Computed values

[r2SCAN+SOC] ZrHfSr2O6 (space group Fm-3m, #225): valence-band spin splitting Δv = 0.00 meV, coefficient α of the SOC-induced valence-band spin splitting = 0.00 eV Å, conduction-band spin-orbit splitting ΔSO = 0.15 eV, energy separation of the spin-split conduction bands = 0.00 meV, spin-splitting parameter α of the conduction band = 0.00 eV Å
[r2SCAN+SOC] C3H4KN3OS3 (space group P-1, #2): valence-band spin splitting Δv = 0.00 meV, coefficient α of the SOC-induced valence-band spin splitting = 0.00 eV Å, energy separation of the spin-split conduction bands = 0.00 meV, spin-splitting parameter α of the conduction band = 0.00 eV Å
[r2SCAN+SOC] C10H17NO5S (space group P-1, #2): valence-band spin splitting Δv = 0.00 meV, coefficient α of the SOC-induced valence-band spin splitting = 0.00 eV Å, energy separation of the spin-split conduction bands = 0.00 meV, spin-splitting parameter α of the conduction band = 0.00 eV Å
[r2SCAN+SOC] ZnCs2Ge2O6 (space group C222_1, #20): valence-band spin splitting Δv = 0.00 meV, energy separation of the spin-split conduction bands = 0.00 meV
[r2SCAN+SOC] C7H6BNO2 (space group Fdd2, #43): valence-band spin splitting Δv = 0.00 meV, energy separation of the spin-split conduction bands = 0.00 meV
[r2SCAN+SOC] Mo2TlRbO8 (space group P-3m1, #164): valence-band spin splitting Δv = 0.00 meV, coefficient α of the SOC-induced valence-band spin splitting = 0.00 eV Å, energy separation of the spin-split conduction bands = 0.00 meV, spin-splitting parameter α of the conduction band = 0.00 eV Å
[r2SCAN+SOC] Li3ScP2 (space group P-3m1): valence-band spin splitting Δv = 0.00 meV, coefficient α of the SOC-induced valence-band spin splitting = 0.00 eV Å, energy separation of the spin-split conduction bands = 0.00 meV, spin-splitting parameter α of the conduction band = 0.00 eV Å
[r2SCAN+SOC] Na3LuC3O9 (space group Ama2, #40): valence-band spin splitting Δv = 0.00 meV, energy separation of the spin-split conduction bands = 0.00 meV
[r2SCAN+SOC] Rh4MgCu2S8 (space group R-3m, #166): valence-band spin splitting Δv = 0.00 meV, coefficient α of the SOC-induced valence-band spin splitting = 0.00 eV Å, energy separation of the spin-split conduction bands = 0.00 meV, spin-splitting parameter α of the conduction band = 0.00 eV Å
[r2SCAN+SOC] Ge4Se9 (space group Pca2_1, #29): valence-band spin splitting Δv = 0.00 meV, coefficient α of the SOC-induced valence-band spin splitting = 0.11 eV Å, energy separation of the spin-split conduction bands = 8 meV, spin-splitting parameter α of the conduction band = 0.15 eV Å
[r2SCAN+SOC] C7H8N2O3S (space group P-1): valence-band spin splitting Δv = 0.00 meV, coefficient α of the SOC-induced valence-band spin splitting = 0.00 eV Å, energy separation of the spin-split conduction bands = 0.00 meV, spin-splitting parameter α of the conduction band = 0.00 eV Å
[r2SCAN+SOC] PdNa2O2 (space group Immm, #71): valence-band spin splitting Δv = 0.00 meV, coefficient α of the SOC-induced valence-band spin splitting = 0.00 eV Å, energy separation of the spin-split conduction bands = 0.00 meV, spin-splitting parameter α of the conduction band = 0.00 eV Å
[r2SCAN+SOC] ThPbLi2Te4 (space group P2/m, #10): valence-band spin splitting Δv = 0.00 meV, coefficient α of the SOC-induced valence-band spin splitting = 0.00 eV Å, energy separation of the spin-split conduction bands = 0.00 meV, spin-splitting parameter α of the conduction band = 0.00 eV Å
[r2SCAN+SOC] LTON (LaTiO2N) (space group P1, #1): valence-band spin splitting Δv = 0.00 meV, energy separation of the spin-split conduction bands = 0.00 meV
[r2SCAN+SOC] CsCu2Br3 (space group Cmcm): valence-band spin splitting Δv = 0.00 meV, coefficient α of the SOC-induced valence-band spin splitting = 0.00 eV Å, energy separation of the spin-split conduction bands = 0.00 meV, spin-splitting parameter α of the conduction band = 0.00 eV Å
[r2SCAN+SOC] Sc2Cu2Sr3O5S2 (space group I4/mmm, #139): valence-band spin splitting Δv = 0.00 meV, coefficient α of the SOC-induced valence-band spin splitting = 0.00 eV Å, energy separation of the spin-split conduction bands = 0.00 meV, spin-splitting parameter α of the conduction band = 0.00 eV Å
[r2SCAN+SOC] C18H10N2O (space group P-1, #2): valence-band spin splitting Δv = 0.00 meV, coefficient α of the SOC-induced valence-band spin splitting = 0.00 eV Å, energy separation of the spin-split conduction bands = 0.00 meV, spin-splitting parameter α of the conduction band = 0.00 eV Å
[r2SCAN+SOC] WSF4 (space group Pca21): valence-band spin splitting Δv = 12 meV, coefficient α of the SOC-induced valence-band spin splitting = 0.06 eV Å, energy separation of the spin-split conduction bands = 29 meV
[r2SCAN+SOC] post-perovskite PtCaO3: valence-band spin splitting Δv = 0.00 meV, coefficient α of the SOC-induced valence-band spin splitting = 0.00 eV Å, energy separation of the spin-split conduction bands = 0.00 meV, spin-splitting parameter α of the conduction band = 0.00 eV Å
[r2SCAN+SOC] ThH2Se (space group Pmmn, #59): valence-band spin splitting Δv = 0.00 meV, coefficient α of the SOC-induced valence-band spin splitting = 0.00 eV Å, energy separation of the spin-split conduction bands = 0.00 meV, spin-splitting parameter α of the conduction band = 0.00 eV Å
[r2SCAN+SOC] TeSe2O6 (space group P21/c): valence-band spin splitting Δv = 0.00 meV, coefficient α of the SOC-induced valence-band spin splitting = 0.00 eV Å, energy separation of the spin-split conduction bands = 0.00 meV, spin-splitting parameter α of the conduction band = 0.00 eV Å
[r2SCAN+SOC] Pb4La2O7 (space group P-1): valence-band spin splitting Δv = 0.00 meV, coefficient α of the SOC-induced valence-band spin splitting = 0.00 eV Å, energy separation of the spin-split conduction bands = 0.00 meV, spin-splitting parameter α of the conduction band = 0.00 eV Å
[r2SCAN+SOC] C9H8Br2O (space group P2_1/c, #14): valence-band spin splitting Δv = 0.00 meV, coefficient α of the SOC-induced valence-band spin splitting = 0.00 eV Å, energy separation of the spin-split conduction bands = 0.00 meV, spin-splitting parameter α of the conduction band = 0.00 eV Å
[r2SCAN+SOC] C6H16N2S4W (space group P-1, #2): valence-band spin splitting Δv = 0.00 meV, coefficient α of the SOC-induced valence-band spin splitting = 0.00 eV Å, energy separation of the spin-split conduction bands = 0.00 meV, spin-splitting parameter α of the conduction band = 0.00 eV Å